| Crystal | Symmetry | Case | Functional | Remark | Result |
|---|---|---|---|---|---|
| tetragonal CaRuCuSi2 | I-4m2, tetragonal | - | PET-MAD-S 1.6 (machine-learned potential) | - | c44 70.61 GPa; Poisson's ratio (Voigt–Reuss–Hill average) 0.285; speed of sound (longitudinal, polycrystalline) 5.817 km s⁻¹; speed of sound (shear waves, polycrystal) 3.188 km s⁻¹; θ_D from elastic constants 418.0 K |
| YPt2Ge | P63/mmc | (10-10) surface, 15.0 Å film | HSE06 hybrid DFT | doubtful: it includes the strain energy of another functional's geometry | γ_surf 1.80 J/m^2 |
| triclinic Rb2Sb2SSe3 | P1, triclinic | substitutional K impurity at the Rb site (next to 1 S and 5 Se), 1 out of 8 | HSE06 hybrid DFT | - | a-axis lattice constant 6.809 Å; b 6.964 Å; unit-cell parameter c 7.154 Å; mean dopant–neighbour distance over the 6 closest atoms 3.436 Å; per-atom volume change ΔV/V_0 -1.161 % |
| monoclinic Pb7S3Se4(1 0 0) | C2/m, monoclinic | t_film = 8.6 Å | r2SCAN meta-GGA | - | EA 3.91 eV |
| rhombohedral Ag3CuCo2Sn2 | R-3m, rhombohedral | substitutional Zn impurity at the Cu site, 1 out of 4 | r2SCAN meta-GGA | - | N(E) within ~0.4 eV of E_F 0.480 states/eV per atom |
| rhombohedral Zr2FeAl3 | R-3m, rhombohedral | substitutional Ta impurity at the Zr site, 1 out of 8 | SevenNet-l3i5 (machine-learned potential) | - | energy of substitution 0.49 eV |
| trigonal Mg2Al2S2Se3 | P-3m1, trigonal | nanosheet, number of layers: 2 | rVV10 | - | calculated E_g 1.19 eV |
| Li2MgZrSeS3 | Pm | - | PET-MAD-S 1.6 (machine-learned potential) | - | formation enthalpy -1.67 eV atom⁻¹ |
| chalcopyrite cadmium germanium diphosphide | I-42d, tetragonal | substitutional Rh impurity at the Cd site, 1 out of 8 | DFT-LDA | doubtful: it includes the strain energy of another functional's geometry | energy of substitution 0.07 eV |
| tetragonal EuRu2Si2 | I4/mmm, tetragonal | - | HSE06 hybrid DFT | - | cell volume per atom 17.7 A^3/atom |
| SO3 | P21/c | Ni substituting for S, 1 in 8 | r2SCAN+rVV10 | - | total spin moment per cell 2 μ_B; max. atomic spin moment m_s 0.657 μ_B |
| orthorhombic Fe5Pt6Ni | Cmmm, orthorhombic | neutral Fe-on-Pt antisite defect (next to 6 Fe, 2 Ni and 4 Pt), 36 atoms per supercell | r2SCAN meta-GGA | - | N(E) within ~0.4 eV of E_F 0.605 states/eV per atom; spin polarization near E_F -56.07 %; total spin moment per cell 60.82 μ_B; max. atomic spin moment m_s 3.428 μ_B |